Relaxed structures from a DFT study of these cases:
- Ge on Ga's site with added H near the interface of Al2O3 on cation-terminated In0.5Ga0.5As(001)
- Ge on Ga's site near the interface of Al2O3 on cation-terminated In0.5Ga0.5As(001)

They can include metastable forms and reference structures, such as a clean host or a free molecule. Learned potentials proposed many of the starting structures, and made any amorphous part.

A periodic cell (Al58As48Ga27GeH3In28O98), relaxed in HSE06:
263
Lattice="11.849 0 0 0 11.7451 0 0.4268 0.5867 31.418" pbc="T T T"
In 6.514 5.634 0.025
In 0.495 0.103 0.068
Ga 9.09 3.131 0.079
O 7.869 10.578 0.124
Ga 2.668 3.303 0.237
In 11.421 6.606 0.272
In 6.146 0.05 0.46
Ga 2.928 9.163 0.843
Ga 8.97 9.266 0.839
As 4.401 4.727 1.524
As 7.656 1.806 1.656
As 10.267 4.702 1.656
As 1.692 1.666 1.832
As 1.551 7.469 1.822
As 7.538 7.457 1.755
As 10.561 10.767 1.873
As 4.443 10.618 2.011
In 0.06 3.218 3.121
In 5.945 3.262 3.083
Ga 9.04 0.364 3.216
Ga 3.114 6.081 3.183
Ga 8.902 6.069 3.245
In 6.016 8.957 3.293
In 0.096 9.114 3.315
Ga 3.026 0.343 3.395
As 1.7 4.634 4.631
As 7.654 10.54 4.622
As 4.483 1.796 4.72
As 10.331 1.833 4.714
As 7.536 4.626 4.697
As 4.353 7.584 4.733
As 10.32 7.57 4.676
As 1.697 10.544 4.793
In 6.059 0.244 6.128
In 0.114 6.123 6.117
Ga 8.978 9.075 6.13
In 11.907 0.308 6.165
Ga 3.055 3.218 6.158
Ga 8.941 3.224 6.187
In 5.993 6.132 6.173
Ga 3.043 9.075 6.228
As 7.601 1.728 7.646
As 1.684 1.755 7.63
As 4.402 4.672 7.647
As 10.347 4.685 7.618
As 1.662 7.595 7.647
As 7.596 7.631 7.613
As 10.329 10.544 7.616
As 4.45 10.553 7.629
Ga 3.066 0.279 9.073
Ga 8.977 0.261 9.095
In 6.011 3.212 9.109
In 11.924 3.207 9.107
Ga 3.04 6.135 9.101
Ga 8.985 6.169 9.064
In 6.004 9.071 9.118
In 11.912 9.08 9.098
As 7.614 4.723 10.543
As 1.689 10.55 10.526
As 4.414 1.744 10.567
As 10.341 1.717 10.573
As 1.656 4.703 10.571
As 4.421 7.571 10.578
As 10.342 7.594 10.581
As 7.611 10.536 10.574
In 6.011 0.26 12.023
In 11.963 0.254 12.038
Ga 3.029 3.229 12.001
Ga 8.981 3.253 11.996
Ga 3.011 9.044 11.978
Ga 8.916 9.009 12.031
In 11.932 6.146 12.095
In 6.045 6.153 12.087
As 10.373 10.421 13.45
As 4.394 10.49 13.395
As 1.642 1.83 13.482
As 7.545 1.86 13.453
As 4.418 4.656 13.491
H 10.414 1.574 13.628
As 10.352 4.653 13.556
As 7.614 7.606 13.612
As 1.658 7.652 13.557
Ge 9.428 0.693 14.515
Ga 3.072 0.299 14.738
Ga 3.076 6.149 14.937
In 6.052 9.245 14.986
In 5.92 3.204 15.066
In 11.957 3.267 15.119
Ga 9.017 6.087 15.066
In 11.811 8.966 15.116
As 1.605 10.712 16.203
As 7.602 10.934 16.218
As 4.481 1.455 16.357
As 4.521 7.608 16.37
As 7.625 4.563 16.53
As 1.794 4.745 16.504
As 10.4 1.655 16.562
As 10.354 7.45 16.707
Ga 2.906 9.069 17.419
Ga 8.724 9.188 17.465
Ga 3.077 2.923 17.642
In 6.408 6.473 17.802
In 0.471 0.473 18.035
Ga 8.817 2.85 18.03
O 1.531 8.018 18.157
In 6.135 12.069 18.247
In 0.493 6.209 18.307
O 7.381 8.19 18.369
O 1.622 2.138 18.589
O 7.842 1.514 18.945
O 4.35 3.343 18.949
H 9.65 3.723 19.013
O 2.829 10.037 19.092
O 8.756 10.176 19.129
O 3.396 6.03 19.519
O 4.393 0.701 19.59
Al 1.378 8.992 19.599
O 5.744 10.232 19.689
O 0.739 4.638 19.761
Al 4.599 4.845 19.796
O 6.088 5.841 19.787
Al 7.243 9.294 19.759
O 11.535 9.358 19.85
O 11.661 11.783 19.938
Al 1.176 2.973 20.077
Al 10.208 10.649 20.13
Al 4.072 10.798 20.146
O 11.821 6.973 20.466
Al 4.418 2.248 20.568
Al 8.039 1.486 20.759
O 11.496 2.512 20.827
O 6.306 2.22 20.917
O 2.304 8.329 20.95
Al 3.13 6.819 21.001
O 9.603 0.497 21.12
O 2.631 2.941 21.085
Al 0.488 5.526 21.247
O 7.234 8.203 21.19
Al 11.042 8.352 21.338
O 4.784 4.033 21.379
Al 6.231 6.715 21.358
O 9.623 9.54 21.407
O 8.602 3.106 21.505
Al 11.453 0.853 21.628
O 3.221 10.632 21.796
Al 10.329 3.293 21.948
Al 6.743 3.696 21.92
O 7.38 11.944 21.932
O 2.152 5.667 21.99
O 4.586 6.933 21.985
O 4.34 1.203 22.168
O 10.993 4.918 22.234
O 1.28 0.933 22.384
Al 3.104 4.088 22.431
O 6.965 5.445 22.357
O 9.934 7.398 22.469
Al 8.531 8.554 22.49
O 0.377 9.052 22.523
Al 2.193 9.259 22.467
Al 6.019 1.104 22.614
Al 9.017 11.499 22.806
Al 2.906 12.12 22.812
O 10.902 11.441 23.016
O 11.042 2.328 23.256
O 6.561 2.703 23.367
Al 10.315 6.039 23.492
O 1.642 3.751 23.606
O 2.918 8.104 23.626
O 4.19 4.763 23.694
O 8.586 9.965 23.659
Al 1.07 2.067 23.786
Al 3.843 6.567 23.799
O 7.638 7.693 23.831
Al 11.843 10.226 23.809
O 8.882 1.162 23.957
Al 7.314 5.993 24.042
O 1.825 10.33 24.062
O 8.985 5.185 24.243
O 6.208 0.468 24.382
O 2.83 1.288 24.356
O 11.787 6.363 24.441
Al 7.376 1.776 24.598
Al 1.219 5.112 24.723
O 5.31 6.818 24.736
Al 10.343 1.692 24.912
Al 8.209 8.947 25.09
Al 2.433 8.978 25.087
O 12.122 1.466 25.235
Al 5.067 4.671 25.241
O 6.829 4.796 25.245
O 2.663 5.946 25.248
O 11.059 9.562 25.234
O 6.387 9.556 25.398
O 9.508 7.572 25.548
Al 8.565 4.151 25.717
Al 11.435 7.775 25.701
O 10.268 3.37 25.793
Al 3.725 1.477 25.881
Al 5.427 8.168 25.893
Al 6.115 11.238 25.863
O 4.647 3.046 25.965
O 7.869 2.526 26.055
O 1.278 8.318 26.206
O 3.758 8.766 26.206
O 9.783 0.511 26.289
O 1.063 4.317 26.307
O 4.615 11.829 26.545
O 8.628 9.708 26.682
Al 10.32 10.514 26.691
Al 0.772 1.06 26.837
O 4.556 5.374 26.903
Al 2.646 5.117 27.013
O 2.426 1.498 27.12
Al 11.453 3.674 27.092
O 11.166 6.578 27.052
Al 9.404 6.663 27.052
O 6.597 7.482 27.083
O 12.128 11.187 27.057
O 6.983 12.063 27.216
O 8.739 5.061 27.255
Al 8.491 1.3 27.377
Al 2.631 8.105 27.586
Al 4.875 3.681 27.73
O 11.584 2.077 27.873
O 1.948 6.464 27.978
Al 7.662 8.851 28.023
Al 5.62 6.345 28.124
O 3.126 3.824 28.204
O 10.855 9.463 28.205
Al 12.139 6.215 28.445
O 4.193 7.575 28.396
O 6.095 9.712 28.445
Al 5.444 12.137 28.354
O 4.936 2.115 28.471
O 8.78 2.69 28.529
O 6.277 4.633 28.474
O 8.89 7.478 28.461
Al 0.399 10.419 28.606
Al 8.016 4.24 28.719
O 11.779 4.504 28.685
O 1.995 9.539 28.675
Al 3.107 1.97 28.754
O 9.262 12.083 28.842
O 3.744 11.917 29.141
Al 10.621 1.39 29.235
Al 10.018 8.486 29.449
Al 5.221 8.571 29.421
O 8.475 9.524 29.497
O 11.47 7.197 29.677
Al 3.058 10.486 29.749
O 11.793 11.766 29.72
O 6.192 7.114 29.753
Al 8.087 11.172 29.778
O 6.535 12.044 29.836
O 1.74 2.133 29.914
Al 0.655 3.535 30.017
O 8.319 4.758 30.441
O 10.902 2.679 30.556
O 4.202 9.385 30.573
H 4.143 3.246 30.686
O 1.5 4.641 31.072
O 10.45 8.791 31.18
O 2.17 10.784 31.235

A periodic cell (Al58As48Ga27GeH3In28O98, charge +1, net moment 1 μB), relaxed in HSE06:
263
Lattice="11.849 0 0 0 11.7451 0 0.4268 0.5867 31.418" pbc="T T T"
In 6.513 5.63 0.023
In 0.485 0.104 0.066
Ga 9.086 3.134 0.082
O 7.871 10.586 0.127
Ga 2.663 3.301 0.228
In 11.428 6.597 0.272
In 6.141 0.048 0.462
Ga 2.914 9.161 0.836
Ga 8.969 9.263 0.833
As 4.401 4.714 1.508
As 7.653 1.801 1.648
As 10.267 4.697 1.65
As 7.538 7.449 1.744
As 1.693 1.658 1.821
As 1.552 7.458 1.813
As 10.561 10.758 1.866
As 4.437 10.608 2.001
In 0.057 3.204 3.102
In 5.938 3.248 3.068
Ga 9.032 0.351 3.196
Ga 3.115 6.065 3.16
Ga 8.897 6.055 3.233
In 6.009 8.943 3.272
In 0.091 9.098 3.3
Ga 3.021 0.328 3.384
As 1.704 4.614 4.606
As 7.652 10.52 4.598
As 4.482 1.777 4.705
As 10.325 1.815 4.686
As 7.533 4.605 4.681
As 10.319 7.55 4.66
As 4.35 7.564 4.709
As 1.694 10.524 4.778
In 6.056 0.216 6.101
In 11.892 0.287 6.129
Ga 3.051 3.197 6.13
In 0.116 6.095 6.085
In 5.985 6.11 6.142
Ga 8.972 9.052 6.101
Ga 8.94 3.195 6.156
Ga 3.041 9.047 6.2
As 1.667 1.732 7.589
As 7.609 1.69 7.62
As 4.404 4.644 7.621
As 10.355 4.645 7.582
As 1.666 7.558 7.621
As 7.592 7.602 7.58
As 4.447 10.521 7.601
As 10.324 10.519 7.589
Ga 3.038 0.244 9.012
Ga 8.983 6.123 9.003
In 11.908 9.044 9.047
Ga 8.968 0.215 9.074
In 6.016 3.176 9.062
In 11.924 3.175 9.078
Ga 3.043 6.1 9.073
In 6.002 9.037 9.079
As 4.387 1.711 10.489
As 7.633 4.672 10.499
As 10.331 7.552 10.516
As 1.682 10.505 10.487
As 10.347 1.675 10.556
As 1.655 4.667 10.551
As 4.428 7.536 10.551
As 7.598 10.494 10.559
In 5.965 0.247 11.944
Ga 3.053 3.193 11.95
Ga 3.01 9.007 11.936
Ga 8.991 3.204 11.96
In 6.066 6.1 12.023
In 11.932 6.146 12.032
Ga 8.938 8.96 11.977
In 11.95 11.929 11.993
As 1.72 1.694 13.409
As 7.499 1.811 13.378
As 4.449 4.619 13.448
As 4.4 10.445 13.366
As 10.363 10.365 13.42
As 10.381 4.624 13.501
As 1.668 7.619 13.531
As 7.638 7.532 13.58
Ge 8.877 11.93 14.692
Ga 3.074 11.918 14.789
In 0.207 3.169 14.919
Ga 3.139 6.142 14.856
In 5.986 9.092 14.915
In 5.954 3.171 15.011
In 11.764 8.881 15.04
Ga 8.997 5.993 15.05
H 9.301 2.755 15.322
As 10.112 1.788 16.167
As 1.481 10.668 16.222
As 4.544 1.388 16.339
As 1.942 4.54 16.332
As 7.496 10.719 16.325
As 4.434 7.604 16.436
As 7.581 4.551 16.576
As 10.374 7.349 16.683
Ga 2.773 9.051 17.516
Ga 8.808 9.081 17.566
Ga 3.164 2.821 17.672
In 6.371 6.496 17.811
In 0.586 5.953 17.964
Ga 8.815 2.846 18.058
O 1.469 7.872 18.228
In 6.102 0.391 18.318
O 7.381 8.186 18.423
O 1.696 2.076 18.642
In 1.284 11.754 18.59
O 7.861 1.493 18.955
O 4.398 3.348 18.96
H 9.752 3.652 19
O 2.847 10.248 19.022
O 8.761 10.18 19.159
O 3.429 6.041 19.524
O 4.342 0.748 19.632
O 0.72 4.71 19.712
O 5.756 10.29 19.704
Al 4.627 4.853 19.808
O 6.111 5.854 19.804
Al 0.958 8.399 19.788
Al 7.239 9.327 19.789
O 11.329 9.306 19.852
Al 1.179 3.018 20.057
O 11.759 11.73 20.099
Al 10.19 10.717 20.175
Al 4.091 10.828 20.183
Al 4.422 2.284 20.619
O 11.889 7.118 20.665
Al 8.054 1.503 20.782
O 11.517 2.555 20.817
O 6.318 2.228 20.921
O 2.348 8.375 20.886
Al 3.174 6.847 21.003
O 9.633 0.553 21.109
O 2.629 3.002 21.08
Al 0.505 5.561 21.242
O 7.215 8.248 21.224
O 4.801 4.046 21.394
Al 6.244 6.73 21.374
O 8.608 3.139 21.491
Al 10.914 8.463 21.485
O 9.546 9.696 21.534
Al 11.472 0.913 21.706
O 3.25 10.658 21.812
Al 10.336 3.331 21.932
Al 6.758 3.712 21.931
O 7.395 11.946 21.927
O 2.166 5.696 21.965
O 4.606 6.966 21.999
O 4.348 1.228 22.199
O 10.974 4.977 22.195
O 1.312 0.973 22.416
Al 3.1 4.126 22.445
O 6.975 5.463 22.371
Al 2.197 9.296 22.43
O 9.852 7.457 22.506
O 0.372 9.147 22.511
Al 6.035 1.109 22.63
Al 8.439 8.62 22.567
Al 9.028 11.48 22.816
Al 2.921 12.13 22.864
O 10.903 11.492 23.072
O 11.056 2.346 23.226
O 6.578 2.711 23.369
Al 10.296 6.073 23.494
O 1.632 3.799 23.604
O 2.894 8.125 23.596
O 4.185 4.791 23.702
O 8.536 10.003 23.743
Al 1.108 2.105 23.816
Al 3.83 6.594 23.825
O 8.885 1.185 23.936
O 7.593 7.718 23.878
Al 11.873 10.295 23.851
Al 7.306 6.01 24.063
O 1.857 10.378 24.055
O 8.982 5.207 24.242
O 6.218 0.476 24.384
O 2.84 1.335 24.383
O 11.777 6.4 24.422
Al 7.387 1.783 24.606
Al 1.207 5.152 24.735
O 5.294 6.83 24.761
Al 10.346 1.696 24.899
Al 2.436 8.999 25.071
O 12.126 1.485 25.233
O 2.653 5.984 25.246
Al 8.183 8.96 25.152
O 11.06 9.586 25.233
Al 5.067 4.694 25.252
O 6.829 4.807 25.253
O 6.374 9.57 25.434
O 9.501 7.593 25.56
Al 8.571 4.16 25.718
Al 11.428 7.806 25.709
O 10.275 3.384 25.77
Al 3.73 1.504 25.911
Al 5.421 8.179 25.925
Al 6.11 11.255 25.874
O 4.651 3.068 25.971
O 7.876 2.539 26.058
O 1.276 8.342 26.188
O 3.751 8.788 26.193
O 9.778 0.522 26.275
O 1.062 4.339 26.305
O 4.61 11.846 26.551
O 8.628 9.722 26.722
Al 10.314 10.533 26.706
Al 0.767 1.079 26.845
O 4.551 5.39 26.909
Al 2.647 5.135 27.025
O 11.172 6.592 27.045
O 2.42 1.516 27.134
Al 11.447 3.69 27.089
Al 9.408 6.673 27.062
O 6.617 7.486 27.086
O 12.122 11.205 27.054
O 6.978 12.083 27.217
O 8.755 5.064 27.255
Al 8.493 1.306 27.377
Al 2.63 8.128 27.578
Al 4.875 3.697 27.738
O 11.571 2.094 27.867
O 1.949 6.489 27.973
Al 5.63 6.354 28.126
Al 7.67 8.85 28.057
O 3.124 3.841 28.209
O 10.863 9.468 28.205
Al 12.142 6.227 28.442
O 4.205 7.598 28.369
Al 5.445 12.157 28.365
O 4.932 2.13 28.471
O 8.796 2.693 28.529
O 6.287 4.64 28.464
O 8.899 7.479 28.477
O 6.109 9.714 28.464
Al 0.4 10.435 28.605
Al 8.025 4.242 28.72
O 11.779 4.517 28.68
O 1.998 9.559 28.661
Al 3.104 1.985 28.769
O 9.262 12.08 28.829
O 3.747 11.932 29.149
Al 10.606 1.409 29.231
Al 5.218 8.576 29.425
Al 10.033 8.49 29.459
O 8.489 9.526 29.52
O 11.478 7.205 29.676
Al 3.057 10.497 29.747
O 11.786 11.783 29.712
O 6.184 7.115 29.754
Al 8.091 11.176 29.781
O 6.541 12.056 29.835
O 1.729 2.144 29.913
Al 0.646 3.546 30.018
O 8.317 4.758 30.439
O 10.895 2.691 30.554
O 4.191 9.386 30.567
H 4.13 3.237 30.671
O 1.496 4.65 31.07
O 10.464 8.79 31.188
O 2.158 10.784 31.227
